amorphous In-Zn-O with In:Zn = 1:2, O atom (bonded to 4 Zn; 3.94 Å from the defect) at interstitial H (charge +1; as a hydroxyl; nearest metals Zn at 2.4 Å, Zn at 2.4 Å, Zn at 2.5 Å, Zn at 2.6 Å and In at 2.8 Å) by DFT-r2SCAN (remark: such values missed their lab check; a learned potential made the glass) => C_Q (e²qQ/h) of ¹⁷O -1.88 MHz, asymmetry parameter η of the electric field gradient tensor 0.58
C solute at the CSL-matched Cu(111)‖Mo(110) interface, 1.11 nm² of interface per solute atom, supercell with 10:8 surface cells, rotation angle 5.3°, in-plane strains in Mo of 0.3% and -1.7% by RPBE (remark: the same calculation in r2SCAN missed its lab check; an idealized interface, with no sites tried inside the Mo; the conductor would break within itself first) => free-surface minus interface segregation energy per solute atom (Rice-Wang, negative = embrittling), with the solute on the Mo fracture surface -0.93 eV